Simulation summary

Calculations on Al1 C1 Hf1 Nb1 (space group P-3m1) with PBE yield a heat of formation of -0.64 eV/atom.